Simulation summary

r2SCAN+SOC gives SrMgCu2Si2 (P-3m1) an electronic density of states near the Fermi level (within about 0.2 eV) of 0.391 states/eV per atom. BEEF-vdW predicts that the titanium platinum lead silicide Ti₃Pt₃PbSi₂ (Imm2, orthorhombic) has a volume per atom of 18.6 Å^3/atom. HISS predicts that GaAl3N3P (Cm) (+3% biaxial strain in the (010) plane, other dimensions held) (remark: doubtful) has a calculated min. direct gap of 0.687 eV. PET-OMAD-S+D3(BJ) (machine-learned potential) gives Zn₃Se₂Te (C222, orthorhombic) an incompressibility of 63 GPa. r2SCAN+D3(BJ) gives HgGaAlTe₃Se (P1, triclinic) (remark: doubtful: it includes the strain energy of another functional's geometry) a ΔEf of -0.47 eV/atom. vdW-DF-cx predicts that the tantalum tungsten tin telluride Ta₂WSnTe₈ (P3m1, trigonal) has a calculated VBM–CBM gap of 0.00 eV. optB88-vdW predicts that intermetallic HfPd₂In (Fm3̄m, cubic) has a lowest Γ-point phonon frequency excluding acoustic modes (imaginary reported as negative) of 97.99 cm^-1. HSE06 gives the niobium arsenide Nb₃As (Pm3̄n, cubic) a lowest Γ-point phonon frequency excluding acoustic modes (imaginary reported as negative) of 129.8 cm^-1.